Simulation summary

crystal; system; theory; remark; result
α-phase Al2O3(0001) surface after hydroxylation, with an areal density of bridging OH of 15.3 nm⁻²; "reaction O-HfCl3* + H2O → O-HfCl2(OH)* + HCl (co-reactant's ligand exchange; following O-H* + HfCl4 → O-HfCl3* + HCl; the grafted Hf is bonded to one O and two OH of the surface), cell cross-section 1.37 nm² parallel to the surface"; transition-state theory on RPBE//r2SCAN+rVV10; "r2SCAN+rVV10 missed its lab check on barriers; the products lie above the transition state"; "log10 of the rate constant in s⁻¹ from the adsorbed state at 300 °C 9.1; log10 of the rate constant in s⁻¹ from the adsorbed state at 400 °C 9.8"
clean Si(001)-(2×1) whose top two atomic layers are Ge; reaction Si2H6(g) → Si2H5* + H* (dissociative adsorption) at the two atoms of one dimer (bare Ge and bare Ge), cell cross-section 2.36 nm² parallel to the surface; transition-state theory on r2SCAN+rVV10; this method missed its lab check on barriers; "log10 of the rate constant in s⁻¹ from the adsorbed state at 800 °C 9.5; log10 of the rate constant in s⁻¹ from the adsorbed state at 1000 °C 9.9"
Si(100)-(2×1), with one F on each dimer atom; "etch step (*Si)2GeF2 → the surface without it + GeF2(g) (GeF2 leaving; once the site has reacted with 1 F2; Ge in place of the reacting Si atom), 1.18 nm² cell"; transition-state theory on r2SCAN+rVV10; "this method missed its lab check on barriers; the products lie above the transition state"; "log10[k(25 °C)/s⁻¹] for crossing the barrier -19.7; log10[k(250 °C)/s⁻¹] for crossing the barrier -5.1; log10[k(600 °C)/s⁻¹] for crossing the barrier 2.6"
clean antimony-terminated silicon (001) surface, 2×1; reaction Ge (adatom) + Sb (top layer) → Ge (top layer) + Sb (adatom) (an adatom's exchange into the top layer), cell cross-section 2.36 nm² parallel to the surface; transition-state theory on rev-vdW-DF2//r2SCAN+rVV10; not checked against measurements; "lg(k/s⁻¹) at 400 °C 6.8; lg(k/s⁻¹) at 600 °C 8.1; lg(k/s⁻¹) at 800 °C 8.9; lg(k/s⁻¹) at 1000 °C 9.5"
Ag(111) with a terrace F coverage of 3.5 nm⁻²; etch step *AgF + *F → AgF2(g) (the Ag is an adatom, and takes F from the terrace), simulation cell with a 1.15 nm² cross-section parallel to the surface; transition-state theory on RPBE//r2SCAN+rVV10; "not checked against measurements; a lower path may exist; the products lie above the transition state"; "log10[k(25 °C)/s⁻¹] for crossing the barrier 11.5; log10[k(250 °C)/s⁻¹] for crossing the barrier 11.9; log10[k(600 °C)/s⁻¹] for crossing the barrier 12.2"
hydroxylated β-Ga2O3(010), with 5.8 terminal OH and 5.8 bridging OH per nm²; reaction O-H* + GaEt3 → O-GaEt2* + C2H6 (first ligand exchange), 1.37 nm² cell; transition-state theory on HSE06-D3(BJ)//r2SCAN+rVV10; "r2SCAN+rVV10 missed its lab check on barriers; a lower path may exist"; "log10 of the rate constant in s⁻¹ from the adsorbed state at 100 °C 3.2; log10 of the rate constant in s⁻¹ from the adsorbed state at 200 °C 5.1; log10 of the rate constant in s⁻¹ from the adsorbed state at 300 °C 6.4; log10 of the rate constant in s⁻¹ from the adsorbed state at 400 °C 7.3"
adsorbate-free GaN(10-10); "reaction Al(CH3)3(g) → Al(CH3)2* + CH3* (dissociative adsorption; Al(CH3)2 goes to the N atom and CH3 to the Ga atom) at two top atoms that surface each other across a trough (bare Ga and bare N), cell cross-section 1.32 nm² parallel to the surface"; transition-state theory on r2SCAN+rVV10; this method missed its lab check on barriers; "log10 of the rate constant in s⁻¹ from the adsorbed state at 700 °C 11.6; log10 of the rate constant in s⁻¹ from the adsorbed state at 900 °C 11.7; log10 of the rate constant in s⁻¹ from the adsorbed state at 1100 °C 11.7"
bare amorphous HfO2; etch step Br2(g) → Br (on 1 Hf) + Br (on 2 Hf and 1 O) (Br2 breaking its Br-Br bond), 1.19 nm² cell; transition-state theory on HSE06-D3(BJ)//r2SCAN+rVV10; "not checked against measurements; a lower path may exist; one patch of a glass that a learned potential made"; "log10 of the barrier-crossing rate constant in s⁻¹ from the initial state, 25 °C 11.4; log10 of the barrier-crossing rate constant in s⁻¹ from the initial state, 250 °C 11.9; log10 of the barrier-crossing rate constant in s⁻¹ from the initial state, 600 °C 12.1"
a-SiO2 with 4.1 OH/nm²; "reaction O-H* + (O)2WF4* → (O)3WF3* + HF (later ligand exchange; following O-H* + WF6 → O-WF5* + HF and then O-H* + O-WF5* → (O)2WF4* + HF; the grafted W is bonded to two O of the surface), cell cross-section 1.45 nm² parallel to the surface"; transition-state theory on rev-vdW-DF2//r2SCAN+rVV10; "r2SCAN+rVV10 missed its lab check on barriers; a higher saddle may lie on the way; may be largely strain; one patch of a glass that a learned potential made"; "lg(k/s⁻¹) at 100 °C -15.3; lg(k/s⁻¹) at 200 °C -9.5; lg(k/s⁻¹) at 300 °C -5.8; lg(k/s⁻¹) at 400 °C -3.2"
a-InGaZnO4 with 6.9 OH/nm²; "reaction O-Si(SiCl3)Cl2* + H2O → O-Si(SiCl3)Cl(OH)* + HCl (co-reactant's ligand exchange; following O-H* + Si2Cl6 → O-Si(SiCl3)Cl2* + HCl; the grafted Si is bonded to one O of the surface; SiCl3 = trichlorosilyl), cell cross-section 1.16 nm² parallel to the surface"; transition-state theory on rev-vdW-DF2//r2SCAN+rVV10; "r2SCAN+rVV10 missed its lab check on barriers; one patch of a glass that a learned potential made"; "log10 of the rate constant in s⁻¹ from an intermediate at 300 °C 5.7; log10 of the rate constant in s⁻¹ from an intermediate at 400 °C 6.8"
strained Si(001)-2x1:H (+3.0% in-plane, negative for compression); "reaction C (second layer) + Si (top layer) → C (top layer) + Si (second layer) (direct exchange between the top two layers; the two bonded atoms swap places directly, with no adatom or vacancy to help), cell cross-section 2.51 nm² parallel to the surface"; transition-state theory on RPBE//r2SCAN+rVV10; "not checked against measurements; a spin crossing wasn't calculated; a structure isn't fully relaxed; its electronic state is in doubt"; "lg(k/s⁻¹) at 400 °C -6.2; lg(k/s⁻¹) at 600 °C -1.7; lg(k/s⁻¹) at 800 °C 1.2; lg(k/s⁻¹) at 1000 °C 3.1"
Ir(111) with a terrace F coverage of 8.8 nm⁻²; etch step *IrF3 + *F → IrF4(g) (the Ir is an adatom, and takes F from the terrace), simulation cell with a 1.02 nm² cross-section parallel to the surface; transition-state theory on r2SCAN+rVV10; "not checked against measurements; the products lie above the transition state"; "log10[k(25 °C)/s⁻¹] for crossing the barrier -1.8; log10[k(250 °C)/s⁻¹] for crossing the barrier 4.5; log10[k(600 °C)/s⁻¹] for crossing the barrier 7.8"
wurtzite ZnO(0001) with a bridging hydroxyl coverage of 5.6 OH/nm²; reaction O-H* + MoO2Cl2 → O-MoO2Cl* + HCl (first ligand exchange), cell cross-section 1.08 nm² parallel to the surface; transition-state theory on rev-vdW-DF2//r2SCAN+rVV10; "r2SCAN+rVV10 missed its lab check on barriers; a higher saddle may lie on the way; a more strongly bound state lies off this path; other bonds change too; the polar slab has an unscreened field; the products lie above the transition state"; "log10 of the rate constant in s⁻¹ from the adsorbed state at 100 °C -3.0; log10 of the rate constant in s⁻¹ from the adsorbed state at 200 °C 0.6; log10 of the rate constant in s⁻¹ from the adsorbed state at 300 °C 2.8; log10 of the rate constant in s⁻¹ from the adsorbed state at 400 °C 4.5"
otherwise clean Ge(001)-2×1; "reaction BH2* → BH* + H* (decomposition of an adsorbed fragment; the group's H moves to a surface Ge atom that is three or more bonds from its site, and its B atom bonds to a surface Ge atom that is two bonds from its site) at the two atoms of one dimer (Ge-BH2 and Ge-H), 2.56 nm² cell"; transition-state theory on RPBE//r2SCAN+rVV10; "r2SCAN+rVV10 missed its lab check on barriers; a state with two lone dangling bonds may have a lower, spin-polarized form; the surface rearranged as it relaxed"; "lg(k/s⁻¹) at 300 °C -2.8; lg(k/s⁻¹) at 400 °C -0.4; lg(k/s⁻¹) at 500 °C 1.4"
a-Si3N4 with 4.3 NH2/nm² and 4.3 NH/nm²; "etch step (*N)2SiF2 + HF(g) + NH3(g) → (*N)SiF3 + *NH + NH3(g) (HF breaking the Si-N back bond, with NH3 as the proton's relay; once the site has reacted with 1 HF), central Si with r(Si–F) = 1.59, 1.61 Å and r(Si–N) = 1.73, 1.75 Å before reaction, scissile bond 1.75 Å, A_cell = 1.16 nm²"; transition-state theory on HSE06-D3(BJ)//r2SCAN+rVV10; "r2SCAN+rVV10 missed its lab check on barriers; a lower path may exist; its edge-sharing tetrahedra may be unusually reactive; one patch of a glass that a learned potential made; one site of one small amorphous model; the surface is metastable, as it has a lower form"; "log10 of the rate constant in s⁻¹ for reaction from the adsorbed state at 25 °C -14.8; log10 of the rate constant in s⁻¹ for reaction from the adsorbed state at 250 °C -3.9; log10 of the rate constant in s⁻¹ for reaction from the adsorbed state at 600 °C 1.8"